We ran DFT-PBEsol on Na2TlPSe4 (I-42m) (pressurized to 2 GPa) and found that its volume is 25 Å^3/atom.
When Ca2In3Sn (Cm) is calculated with DFT-PBEsol, the volume is 27 Å^3/atom.
We ran MACE-MPA-0 (machine-learned potential) on V4Fe3Co3Al2 (I4/mmm) and found that its Hill-averaged shear modulus G_H is 63.69 GPa, its Hill Young's modulus E_H is 170.1 GPa, its maximum zone-centre phonon frequency ω_max of the modelled cell is 364.4 cm^-1, its Poisson's ratio (Hill) is 0.336, its longitudinal sound speed in the polycrystalline material is 6.037 km s⁻¹ and its polycrystalline shear wave velocity is 3.003 km s⁻¹.
We ran hybrid DFT (HSE06) on NbSn3S7Se (P3m1) and found that its near-Fermi-level density of states (DOS, window half-width ≈ 0.4 eV) is 0.160 states/eV per atom.
When InBiO3 (R-3) (at 2 GPa) is calculated with hybrid DFT (HSE06), the calculated electronic band gap is 2.9 eV.
We ran hybrid DFT (HSE06) on Mn3Co4Ru2Bi3 (Imm2) and found that its E_form is 0.0 eV per atom.
We ran DFT-PBEsol on CsAuTe3 (C2/c) and found that its volume is 36 Å^3/atom.
When Ni5AuSn6 (R-3) (pressurized to 12 GPa) is calculated with DFT (LDA), the volume is 16 Å^3/atom.
When Nb4Ir4Ga2BiSb (I-4) is calculated with DFT (r2SCAN) (remark: doubtful), the average electron effective mass is 0.27 m0.
When TaMo5 (P-3m1) is calculated with PET-OMat-S (machine-learned potential), the lowest Γ-point phonon frequency excluding acoustic modes (imaginary reported as negative) is 159.7 cm^-1.
We ran PET-OMAD-S (machine-learned potential) on Pt2SeS (Fmmm) (-2.25% uniaxial deformation along [100], cell otherwise fixed) and found that its lowest Γ-point phonon frequency excluding acoustic modes (imaginary reported as negative) is 52.72 cm^-1.
When V6Mo3ZnSn2 (Immm) is calculated with DFT-PBEsol, the calculated electronic band gap is 0.0 eV.